cubic TaN (No. 225), tensile axis ∥ [111], all other σij = 0 by DFT (r2SCAN) (remark: in r2SCAN the structure is unstable, or nearly so, even before it's strained) => transverse strain along [1-10] at 1% tensile strain -0.4 %, transverse strain along [1-10] at 2.5% tensile strain -1.1 %, transverse strain along [1-10] at 5% tensile strain -2.1 %, transverse strain along [1-10] at 7.5% tensile strain -3.0 %, transverse strain along [1-10] at 10% tensile strain -3.9 %, transverse strain along [1-10] at 12.5% tensile strain -4.8 %
cubic Ta (No. 229), [100] tensile test at a constant confining pressure of 4 GPa, other stresses relaxed, stress and strain measured from the hydrostatically compressed state by DFT (r2SCAN) => transverse strain perpendicular to the loading direction and to [010] at 15% tensile strain -5.0 %, transverse strain perpendicular to the loading direction and to [010] at 16.5% tensile strain -5.4 %, transverse strain perpendicular to the loading direction and to [010] at 17.5% tensile strain -5.8 %, transverse strain perpendicular to the loading direction and to [010] at 18.1% tensile strain -6.0 %, transverse strain perpendicular to the loading direction and to [010] at 18.8% tensile strain -6.2 %, transverse strain perpendicular to the loading direction and to [010] at 20% tensile strain -6.7 %
CoSi2 (Fm-3m), fluorite-type structure, in tension along [100], other stresses relaxed by DFT (r2SCAN) (remark: run without spin, though a magnetic state lies lower at the highest stress; past the first instability in r2SCAN) => transverse strain along [010] at 45% tensile strain -9.2 %, transverse strain along [010] at 47.5% tensile strain -9.4 %, transverse strain along [010] at 50% tensile strain -9.6 %, transverse strain along [010] at 52.5% tensile strain -9.7 %, transverse strain along [010] at 55% tensile strain -9.9 %, transverse strain along [010] at 57.5% tensile strain -10.0 %
cubic Ir (No. 225), uniaxial tension along [111] superimposed on a constant hydrostatic tensile stress of 2 GPa, other stress components relaxed, stress and strain relative to the hydrostatic state by DFT (r2SCAN) => transverse strain perpendicular to the loading direction and to [1-10] at 1% tensile strain -0.2 %, transverse strain perpendicular to the loading direction and to [1-10] at 2.5% tensile strain -0.5 %, transverse strain perpendicular to the loading direction and to [1-10] at 5% tensile strain -0.9 %
Si (Fd-3m), in tension along [111], other stresses relaxed by DFT (r2SCAN) => transverse strain perpendicular to the loading direction and to [1-10] at 15% tensile strain -1.5 %, transverse strain perpendicular to the loading direction and to [1-10] at 17.5% tensile strain -1.6 %, transverse strain perpendicular to the loading direction and to [1-10] at 20% tensile strain -1.7 %, transverse strain perpendicular to the loading direction and to [1-10] at 22.5% tensile strain -1.8 %
AlN (No. 186), ordered alloy with B substituting for 1 of 2 Al atoms, WZ structure, P3m1 AlBN2 cell, charge state q = 0, B substituted on whole (0001) planes, tension ∥ [0001], other σij = 0 by DFT (r2SCAN) => transverse strain along [2-1-10] at 15% tensile strain -1.4 %, transverse strain along [2-1-10] at 16.2% tensile strain -1.5 %, transverse strain along [2-1-10] at 17.5% tensile strain -1.5 %
cubic TiN (No. 225), [110] compression with full transverse and shear relaxation by DFT (r2SCAN) => transverse strain ε_[001] under an applied compressive strain of 12% 1.0 %, transverse strain ε_[001] under an applied compressive strain of 14% 0.9 %, transverse strain ε_[001] under an applied compressive strain of 16% 0.8 %, transverse strain ε_[001] under an applied compressive strain of 18% 0.4 %
cubic C (No. 227), [100] tensile test at a constant confining pressure of 4 GPa, other stresses relaxed, stress and strain measured from the hydrostatically compressed state by DFT (r2SCAN) => transverse strain along [010] at 15% tensile strain -0.4 %, transverse strain along [010] at 17.5% tensile strain -0.3 %, transverse strain along [010] at 20% tensile strain 0.0 %, transverse strain along [010] at 22.5% tensile strain 0.2 %, transverse strain along [010] at 25% tensile strain 0.5 %, transverse strain along [010] at 27.5% tensile strain 0.8 %